| compound | space group | system | method | remark | ¹⁷O C$_Q$ [MHz] | atomic spin population (Voronoi partitioning) [electrons] |
|---|---|---|---|---|---|---|
| monoclinic hafnium(IV) oxide | - | S–Zr complex (SO–ZrHf), charge +1, spin 1/2, on the O site with 3 Hf at a mean 2.08 Å, about C1 symmetry, nucleus: O with 3 Hf at 2.06 to 2.23 Å and 1 S at 2.35 Å, 2.35 Å from the atom with the most spin | r²SCAN on HSE06 geometries | this charge is never the stable one | -3.09 | 0.265 |
| magnesium monoxide | Fm$\bar{3}$m | B–N complex (BMg–NO), charge -1, spin 1/2, about Cs symmetry, nucleus: O with 5 Mg at 1.97 to 2.08 Å, 2.4 Å from the atom with the most spin, mean of 2 alike | r²SCAN on HSE06 geometries | this charge is never the stable one | 0.80 | 0.042 |